DFT results

When MnFeTi3O8 (space group Cm) is calculated with DFT-PBEsol (remark: not the ground state; doubtful: the cell and its end members may not have kept one structure), the enthalpy of mixing ΔH_mix from the C2/m end members Fe2Ti3O8 and Mn2Ti3O8 is 17.44 meV per atom.